First-principles data

| formula | symmetry | case | method | result |
|---|---|---|---|---|
| ZnAg2GeS2Se2 | Fmm2 | - | PET-OMat-S (machine-learned potential) | formation energy -0.33 eV/atom |
| AlInSe2 | I4/mcm | - | r²SCAN | density of states within about 0.4 eV of the Fermi level 0.108 states/eV per atom; highest zone-centre vibration of the computed cell 436.8 cm⁻¹ |
| Rh4ZrMg3 | P4/mmm | - | r²SCAN | resistivity from phonons at 300 K (in the basal plane) 6.466 μΩ cm; resistivity from phonons at 300 K (along c) 6.198 μΩ cm; electron-phonon coupling constant λ 0.142; electrons' mean free path at 300 K 21.50 nm |
| 15R-SiC | - | -0.8% [11-20] uniaxial strain | non-SCC DFTB (tight binding) | energy relative to the unstrained cell 0.958 meV/atom; uniaxial stress, positive in tension -3.674 GPa |